Calculated properties

Q: What does r2SCAN meta-GGA give for a Ga atom (bonded to 4 O; 3.56 Å from the defect) at an O vacancy (charge +2; the missing O was bonded to 2 Ga and 1 Zn; nearest metals Ga at 1.6 Å, Ga at 2.4 Å, Zn at 2.8 Å, Ga at 3.4 Å and Ga at 3.6 Å) in amorphous gallium zinc oxide with an atomic Ga:Zn ratio of 5:1 (remark: such values missed their lab check; a learned potential made the glass)?
A: The ⁷¹Ga quadrupolar coupling constant C_Q is 19.4 MHz and the asymmetry η_Q of the quadrupole coupling tensor is 0.58.

Task: estimate the LAK on r2SCAN geometries result for a Ga atom (bonded to 4 O at 1.83 to 1.88 Å) in amorphous gallium zinc oxide with an atomic Ga:Zn ratio of 2:1 (no defects, quench #4) (remark: such values missed their lab check; a learned potential made the glass).
Answer: ⁷¹Ga quadrupolar coupling constant C_Q 6.1 MHz

Q: What does HSE06 on r2SCAN geometries give for a Ga atom (bonded to 5 O; 3.91 Å from the defect) at interstitial H (charge -1; as H on metal; nearest metals Ga at 1.6 Å, Ga at 2.1 Å, In at 2.9 Å, Ga at 3.0 Å and Ga at 3.0 Å) in amorphous indium gallium oxide with an atomic In:Ga ratio of 1:5 (remark: such values missed their lab check; a learned potential made the glass; usually not the lowest form at this charge)?
A: The ⁷¹Ga quadrupolar coupling constant C_Q is 13.9 MHz.

Task: estimate the LAK on r2SCAN geometries result for a Ga atom (bonded to 5 O; to 6 O without the defect; 3.65 Å from the defect) at an O vacancy holding one H (charge +1; as H on metal; the missing O was bonded to 1 In, 2 Ga and 1 Zn; nearest metals Ga at 1.8 Å, In at 2.3 Å, Ga at 2.8 Å, Zn at 2.9 Å and Zn at 3.2 Å) in amorphous phase of In-Ga-Zn-O with 1:4:1 cation stoichiometry (remark: such values missed their lab check; a learned potential made the glass).
Answer: ⁷¹Ga quadrupolar coupling constant C_Q 19.7 MHz

Q: What does HSE06 on r2SCAN geometries give for a Ga atom (bonded to 4 O; 3.67 Å from the defect) at an O vacancy holding one H (charge -1; as H on metal; the missing O was bonded to 1 In, 2 Ga and 1 Zn; nearest metals Zn at 1.9 Å, Ga at 1.9 Å, In at 2.5 Å, Ga at 2.9 Å and Ga at 3.1 Å) in amorphous InGaZnO4 (remark: such values missed their lab check; a learned potential made the glass; it may ionize in a larger cell; metals trap two of the electrons, and in HSE06 such forms are almost never as stable as charge +1; includes a lasting rearrangement of the glass)?
A: The ⁷¹Ga quadrupolar coupling constant C_Q is 16.6 MHz.

Q: What does LAK on r2SCAN geometries give for a Ga atom (bonded to 4 O; 2.99 Å from the defect) at interstitial H (charge -1; as H on metal; nearest metals Ga at 1.6 Å, Ga at 2.5 Å, Ga at 3.0 Å, Ga at 3.2 Å and Ga at 3.3 Å) in a-Ga2O3 (remark: such values missed their lab check; a learned potential made the glass; usually not the lowest form at this charge; includes a lasting rearrangement of the glass)?
A: The ⁷¹Ga quadrupolar coupling constant C_Q is 12.9 MHz.

Q: What does LAK on r2SCAN geometries give for a Ga atom (bonded to 5 O and 1 H; to 5 O without the defect; 1.85 Å from the defect) at interstitial H (charge -1; as H on metal; nearest metals Zn at 1.8 Å, Ga at 1.8 Å, Zn at 2.2 Å, Zn at 2.5 Å and Zn at 2.7 Å) in amorphous In-Ga-Zn oxide (In:Ga:Zn = 1:1:4) (remark: such values missed their lab check; a learned potential made the glass; usually not the lowest form at this charge)?
A: The ⁷¹Ga quadrupolar coupling constant C_Q is -20.3 MHz.

Q: What does LAK on r2SCAN geometries give for a Ga atom (bonded to 4 O at 1.79 to 1.91 Å) in amorphous indium gallium oxide with an atomic In:Ga ratio of 1:2 (no defects, quench #3) (remark: such values missed their lab check; a learned potential made the glass)?
A: The ⁷¹Ga quadrupolar coupling constant C_Q is -18.4 MHz.

Task: estimate the LAK on r2SCAN geometries result for a Ga atom (bonded to 5 O at 1.82 to 2.23 Å) in amorphous In-Ga-Zn oxide (In:Ga:Zn = 2:3:1) (defect-free, quenched sample 6) (remark: such values missed their lab check; a learned potential made the glass).
Answer: ⁷¹Ga quadrupolar coupling constant C_Q 17.2 MHz

Q: What does HSE06 on r2SCAN geometries give for a Ga atom (bonded to 4 O; 3.08 Å from the defect) at an O vacancy holding two H (charge 0; as two H on metals; the missing O was bonded to 2 Ga and 1 Zn; nearest metals Ga at 1.7 Å, Ga at 2.9 Å, Ga at 3.1 Å, Zn at 3.6 Å and Ga at 3.7 Å) in amorphous gallium zinc oxide with an atomic Ga:Zn ratio of 1:1 (remark: such values missed their lab check; a learned potential made the glass; includes a lasting rearrangement of the glass)?
A: The ⁷¹Ga quadrupolar coupling constant C_Q is -16.0 MHz.

Q: What does r2SCAN meta-GGA give for a Ga atom (bonded to 4 O; 3.48 Å from the defect) at an O vacancy holding one H (charge +1; as H on metal; the missing O was bonded to 1 In and 2 Ga; nearest metals Ga at 1.8 Å, Ga at 2.2 Å, In at 3.3 Å, In at 3.4 Å and Ga at 3.5 Å) in amorphous In-Ga-Zn oxide (In:Ga:Zn = 1:2:1) (remark: such values missed their lab check; a learned potential made the glass)?
A: The ⁷¹Ga quadrupolar coupling constant C_Q is -13.3 MHz and the asymmetry η_Q of the quadrupole coupling tensor is 0.34.

Q: What does HSE06 on r2SCAN geometries give for a Ga atom (bonded to 4 O; 3.63 Å from the defect) at interstitial H (charge -1; as a hydroxyl; nearest metals Zn at 2.4 Å, Ga at 2.4 Å, Zn at 2.5 Å, Zn at 2.6 Å and Ga at 2.6 Å) in amorphous phase of In-Ga-Zn-O with 1:3:6 cation stoichiometry (remark: such values missed their lab check; a learned potential made the glass; metals trap two of the electrons, and in HSE06 such forms are almost never as stable as charge +1; includes a lasting rearrangement of the glass)?
A: The ⁷¹Ga quadrupolar coupling constant C_Q is 12.5 MHz.

Q: What does HSE06 on r2SCAN geometries give for a Ga atom (bonded to 4 O; 3.24 Å from the defect) at interstitial H (charge +1; as a hydroxyl; nearest metals Ga at 2.5 Å, In at 2.6 Å, In at 2.9 Å, Ga at 3.1 Å and Ga at 3.2 Å) in amorphous In-Ga oxide (In:Ga = 1:1) (remark: such values missed their lab check; a learned potential made the glass)?
A: The ⁷¹Ga quadrupolar coupling constant C_Q is 21.5 MHz.

Q: What does r2SCAN meta-GGA give for a Ga atom (bonded to 4 O; 3.47 Å from the defect) at interstitial H (charge -1; as H on metal; nearest metals Zn at 1.7 Å, In at 1.9 Å, Zn at 2.9 Å, Zn at 3.4 Å and Ga at 3.5 Å) in amorphous In-Ga-Zn oxide (In:Ga:Zn = 2:1:3) (remark: such values missed their lab check; a learned potential made the glass; usually not the lowest form at this charge; includes a lasting rearrangement of the glass)?
A: The ⁷¹Ga quadrupolar coupling constant C_Q is -8.6 MHz and the asymmetry η_Q of the quadrupole coupling tensor is 0.63.

Q: What does r2SCAN meta-GGA give for a Ga atom (bonded to 5 O; to 4 O without the defect; 2.55 Å from the defect) at an O vacancy holding two H (charge 0; as two H on metals; the missing O was bonded to 1 In, 1 Ga and 1 Zn; nearest metals Ga at 1.7 Å, Zn at 2.1 Å, In at 2.2 Å, Zn at 3.4 Å and Ga at 3.5 Å) in amorphous phase of In-Ga-Zn-O with 2:1:2 cation stoichiometry (remark: such values missed their lab check; a learned potential made the glass)?
A: The ⁷¹Ga quadrupolar coupling constant C_Q is 4.6 MHz and the asymmetry η_Q of the quadrupole coupling tensor is 0.89.

Task: estimate the r2SCAN meta-GGA result for a Ga atom (bonded to 5 O; 3.98 Å from the defect) at an O vacancy (charge 0; the missing O was bonded to 2 In and 1 Ga; nearest metals Ga at 1.6 Å, In at 1.8 Å, In at 2.5 Å, In at 3.3 Å and In at 3.5 Å) in amorphous phase of In-Ga-Zn-O with 4:1:1 cation stoichiometry (remark: such values missed their lab check; a learned potential made the glass).
Answer: ⁷¹Ga quadrupolar coupling constant C_Q -12.1 MHz and asymmetry η_Q of the quadrupole coupling tensor 0.89

Task: estimate the r2SCAN meta-GGA result for a Ga atom (bonded to 4 O; 3.43 Å from the defect) at interstitial H (charge -1; as a hydroxyl; nearest metals Zn at 2.4 Å, Zn at 2.4 Å, Ga at 2.5 Å, Zn at 2.9 Å and Zn at 3.1 Å) in amorphous Ga-Zn oxide (Ga:Zn = 1:2) (remark: such values missed their lab check; a learned potential made the glass; metals trap two of the electrons, and in HSE06 such forms are almost never as stable as charge +1; includes a lasting rearrangement of the glass).
Answer: ⁷¹Ga quadrupolar coupling constant C_Q -11.0 MHz and asymmetry η_Q of the quadrupole coupling tensor 0.54

Task: estimate the r2SCAN meta-GGA result for a Ga atom (bonded to 5 O; 3.60 Å from the defect) at an O vacancy (charge 0; the missing O was bonded to 1 In, 1 Ga and 1 Zn; nearest metals Zn at 2.1 Å, In at 2.3 Å, Ga at 2.5 Å, Ga at 2.6 Å and Zn at 3.2 Å) in amorphous In-Ga-Zn oxide (In:Ga:Zn = 3:2:1) (remark: such values missed their lab check; a learned potential made the glass).
Answer: ⁷¹Ga quadrupolar coupling constant C_Q -4.5 MHz and asymmetry η_Q of the quadrupole coupling tensor 0.87

Task: estimate the r2SCAN meta-GGA result for a Ga atom (bonded to 4 O; 2.38 Å from the defect) at interstitial H (charge +1; as a hydroxyl; nearest metals Zn at 2.4 Å, Ga at 2.4 Å, In at 2.4 Å, In at 2.5 Å and Zn at 2.6 Å) in amorphous phase of In-Ga-Zn-O with 5:1:3 cation stoichiometry (remark: such values missed their lab check; a learned potential made the glass).
Answer: ⁷¹Ga quadrupolar coupling constant C_Q -8.0 MHz and asymmetry η_Q of the quadrupole coupling tensor 0.57

Task: estimate the r2SCAN with semicore states result for a Ga atom (bonded to 5 O at 1.88 to 2.16 Å) in amorphous phase of In-Ga-Zn-O with 3:1:1 cation stoichiometry (no defects, quench #5) (remark: such values missed their lab check; a learned potential made the glass).
Answer: ⁷¹Ga quadrupolar coupling constant C_Q 12.5 MHz

Q: What does LAK on r2SCAN geometries give for a Ga atom (bonded to 4 O; 3.89 Å from the defect) at an O vacancy (charge +2; the missing O was bonded to 3 In; nearest metals In at 2.4 Å, In at 2.6 Å, In at 2.8 Å, In at 2.8 Å and Ga at 2.9 Å) in amorphous indium gallium oxide with an atomic In:Ga ratio of 3:1 (remark: such values missed their lab check; a learned potential made the glass)?
A: The ⁷¹Ga quadrupolar coupling constant C_Q is 14.1 MHz.